First-principles data

DFT-r2SCAN predicts that alpha-strontium metatantalate has a mean energy of the longitudinal polar phonons of 75 meV.
DFT-r2SCAN gives zircon-type NbBO₄ a mean energy of the longitudinal polar phonons of 98 meV.